First-principles data

Crystal & Symmetry & System & Theory & Remark & Result \\
\hline
otherwise clean InAs(001) with the β2(2×4) reconstruction & - & reaction CH3* → CH3(g) (desorption of a radical) at a surface As atom, a neighbouring As bears nothing, the dimer is a top one, 2.96 nm² cell & RPBE//r2SCAN+rVV10 & not checked against measurements & calculated desorption energy 1.29 eV \\
wurtzite GaN & P63mc & In on Ga's site next to a vacancy of Ga, charge 0, spin 3/2, about Cs symmetry, nucleus: Ga with 4 N at 1.93 to 1.94 Å, 3.91 Å from the atom with the most spin, mean of 2 alike & DD-PBE0 on HSE06 geometries & - & nuclear quadrupole coupling constant (NQCC) of gallium-69 7.28 MHz; ∫(ρ↑ − ρ↓) dV over the atom's Voronoi cell -0.001 electrons \\
Zr diffusion along the coincidence interface of Cu(111) with N-terminated WC-type TaN(0001) & - & matched at 4:3 surface cells, rotated by 30°, TaN strained by -0.6% and -0.6% & DFT-r2SCAN & this method missed its lab check; an idealized interface; may depend on the cell's width & activation enthalpy of diffusion in the [-101] direction, including any defect formation enthalpy 1.51 eV; activation enthalpy of diffusion in the [1-21] direction, including any defect formation enthalpy 1.51 eV; activation energy difference relative to bulk diffusion, along the easiest direction -0.04 eV; effective boundary activation energy with segregation, Q_gb + E_seg, minus the bulk activation energy (lowest-Q direction) -3.24 eV \\
4H-SiC & - & Si vacancy defect adjacent to O in an interstitial position (Vac(Si)–O(i)), at the k site of the Si sublattice, magnetization 1 μB (charge state -1) and 0 μB (charge state -2), metastable geometry in charge state -1 & DD-r2SCAN & the same atoms are lower as another defect; such values missed their lab check & structural relaxation energy of the q = -1 state from the atomic positions of the q = -2 state 0.42 eV; HR factor, q = -1, starting at the q = -2 geometry 5.6; effective harmonic phonon energy of the q = -1 potential energy curve in the -1/-2 configuration coordinate diagram 68 meV; structural relaxation energy of the q = -2 state from the atomic positions of the q = -1 state 0.41 eV; HR factor, q = -2, starting at the q = -1 geometry 5.4; effective harmonic phonon energy of the q = -2 potential energy curve in the -1/-2 configuration coordinate diagram 68 meV \\
the aqueous cleavage of the Si-N bond of Si(NH2)2(OH)-N(SiH3)2 (a cluster model of silicon nitride) by H2F3⁻ & - & 3 further explicit waters, etchant at 1 mol/L, associative path & ωB97M-V/C-PCM//B3LYP-D4 & this method missed its lab check; the change with temperature is unreliable; probably overstates the barrier, as another protonated group would leave first; ωB97M-V's Si-N barriers are far below those from measured etch rates & base-10 logarithm of the per-bond Eyring rate in s⁻¹ at 80 °C and an etchant concentration of 1 mol L⁻¹ 0.0 \\
interstitial H near the orthorhombic Hf0.5Zr0.5O2(100)/amorphous Al2O3 interface & - & site 0.2 Å deep in the orthorhombic Hf0.5Zr0.5O2 from interface 2, bound to 1 O (charge +1) or to 1 Al (charge -1) & DFT-r2SCAN & one site in one model; the H stays a proton, with its electrons on the stack's own atoms; its depth differs with its charge; the same calculation in HSE06 missed its lab check & effective correlation energy U_eff at charge state 0 -2.54 eV \\
product complex of the gas-phase abstraction Pt(CH3)3Cp + F → Pt(CH2)(CH3)2Cp + HF & - & doublet state & PBE0-D3(BJ)//ωB97X-D3(BJ) & not checked against measurements & H(298 K) − ΣH(free reactants, 298 K) -181.4 kJ/mol \\
a rearranged form of fluorinated wurtzite ZnO(10-10), with F, after replacing 3.0 O per nm² by 2 F each & - & 1.34 nm² cell & rev-vdW-DF2//r2SCAN+rVV10 & a rebuilt layer, which a real surface needn't reach & surface-modification-induced change in vacuum level relative to the electrostatic potential at the slab center 0.40 eV \\
AlN(10-10) with NH2 and H coadsorbed one per site on all first-layer Al and N atoms respectively & - & band of the symmetric N-H stretch of weakly hydrogen-bonded NH2 bonded to Hf (one mode per cell) at the reacting site before the step N-H* + N-Hf(NH2)3* → (N)2Hf(NH2)2* + NH3 (earlier: HfCl4 binds at N-H and loses Cl as HCl, then NH3 replaces the grafted group's Cl with NH2, releasing HCl (three times)), cell covering 0.9 square nanometres & r2SCAN+rVV10 & - & mean internuclear distance r of the bonds taking part in the stretch 1.015 angstrom; Cartesian IFC between the bonded atoms in the bond direction 40.6 eV/Å²; d_HB(H···N) 2.43 angstrom \\
adlayer of dmbd on Al/Ru-terminated RuAl(110) & - & 1.77 nm² cell, dmbd: 2,3-dimethylbutadiene & rev-vdW-DF2 & not checked against measurements; at best metastable in rev-vdW-DF2; a forced packing, past saturation & average adsorption energy per adsorbate at a coverage of 4.5 nm⁻² (negative if bound) -0.23 eV \\
tetragonal perovskite PbTiO3 & - & Au-for-Ti substitution (Au(Ti)) & DD-RSH-CAM & spin-orbit coupling matters here, and is left out; less sure for a partly filled d or f shell; a charge may not be stable & (0/+) level relative to the valence band maximum 0.10 eV; (0/+) level's depth below the conduction band minimum 3.76 eV \\
ferroelectric Pca2_1 Hf0.5Zr0.5O2(111) film sandwiched between Ru(0001) electrodes under short-circuit conditions & - & 6 cation planes thick, ordered alloy, hcp Ru strained to fit the film, abrupt single-domain model, polarization counted from cubic fluorite, with Nb in place of the metal of the electrode's first plane at its top interface, polarized away from the top interface, at the interface that the polarization points toward & r2SCAN+rVV10 & not checked against measurements & interfacial separation (outermost film cations to first electrode plane) 2.75 angstrom; buckling of the first electrode layer 0.15 angstrom; total Bader charge in the interface-side half of the electrode slab -0.96 e/nm²; average Bader charge of the film's outermost O atoms -1.27 e; maximum vertical offset Δz of the film's O from its outermost cations (positive toward the electrode) 0.75 angstrom \\